First-principles data

amorphous InGaZnO4, Ga atom (with a share of the trapped electrons; neighbours O at 1.87, 1.88 and 1.93 Å; nearest metal In at 2.66 Å; 2.78 Å from the defect) at interstitial H (charge -1; as a hydroxyl; nearest metals Zn at 2.4 Å, Zn at 2.4 Å, Zn at 2.5 Å, In at 2.7 Å and Ga at 2.8 Å); LAK on r²SCAN geometries (remark: such values missed their lab check; a learned potential made the glass; metals trap two of the electrons, and in HSE06 such forms are almost never as stable as charge +1; includes a lasting rearrangement of the glass); ⁷¹Ga quadrupole coupling constant (C_Q) 22.3 MHz; quadrupolar asymmetry parameter ηQ 0.55